First-principles data

## Zn₃AgTiP₄ (space group P4̄3m), neutral vacant titanium site, 36-atom cell, from the pure elements
r²SCAN results
defect formation energy: 5.08 eV

## Al₂InScN₄ (space group I4̄), neutral antisite scandium on the indium sublattice, 32-atom cell, from the pure elements
PBEsol results
defect formation energy: -3.14 eV

## NbTiZrN₃ (space group Imm2), neutral vacant zirconium site, 30-atom cell, from the pure elements
PBE results
defect formation energy: 2.34 eV

## diamond cubic elemental silicon, neutral vacancy, 32-atom cell, from the pure elements
r²SCAN results
remark: doubtful: it includes the strain energy of another functional's geometry
defect formation energy: 4.13 eV
measured: Si (Fd-3m): vacancy formation energy = 3.6 eV (EPR)

## HgNa₂O₂ (space group I4/mmm), neutral interstitial fluorine, 25-atom cell, from the pure elements
PBE results
defect formation energy: -1.90 eV

## Ti₃NbSi₄ (space group Pmmm), neutral vacant niobium site, 32-atom cell, from the pure elements
PET-MAD-S 1.6 (machine-learned potential) results
defect formation energy: 1.45 eV

## Zn4TeSe3 (space group R3m), neutral Se vacancy (site 2 of 3), 32-atom cell, from the pure elements
MACE-MPA-0 (machine-learned potential) results
defect formation energy: 3.48 eV

## Ga₆SbBi₅ (space group Pmm2), neutral vacant gallium site (site 4 of 4), 24-atom cell, from the pure elements
PET-MAD-S 1.6 (machine-learned potential) results
defect formation energy: 1.34 eV

## Ge₄SSeTe₂ (space group Pm), neutral antisite selenium on the tellurium sublattice (site 1 of 2), under -1.5% of biaxial strain in the (010) plane (on the ordered crystal's own axes), 32-atom cell, from the pure elements
vdW-DF-C09 results
remark: doubtful: it includes the strain energy of another functional's geometry
defect formation energy: -0.66 eV

## GeSi₂C₃ (space group Cm), neutral vacant silicon site (site 3 of 4), 36-atom cell, from the pure elements
LDA results
remark: doubtful: it includes the strain energy of another functional's geometry
defect formation energy: 1.76 eV

## C49 hafnium digermanide, neutral vacant germanium site (6-fold site), 30-atom cell, Ge-rich
optB88-vdW results
remark: doubtful: it includes the strain energy of another functional's geometry
defect formation energy: 0.32 eV

## carbon (space group Fmmm), neutral interstitial hydrogen, 48-atom cell, from the pure elements
rVV10 results
remark: doubtful
defect formation energy: 2.23 eV

## HfSiC₂ (space group Cmc2₁), neutral vacant carbon site (next to 3 Hf and 1 Si), under +1.5% of biaxial strain in the (10-10) plane (on the ordered crystal's own axes), 32-atom cell, from the pure elements
SevenNet-l3i5+D3(BJ) (machine-learned potential) results
defect formation energy: 0.31 eV

## rock salt titanium(III) nitride (space group Fm3̄m), neutral vacant titanium site, 32-atom cell, Ti-rich
PBE+rVV10L results
remark: doubtful: it includes the strain energy of another functional's geometry
defect formation energy: 3.46 eV

## rock-salt YSb (space group Fm-3m), neutral Sb vacancy, 32-atom cell, Y-rich
PBEsol results
defect formation energy: 0.71 eV

## MoW₃S₇Se (space group P3m1), neutral vacant selenium site, 48-atom cell, from the pure elements
LDA results
remark: doubtful: it includes the strain energy of another functional's geometry
defect formation energy: 2.83 eV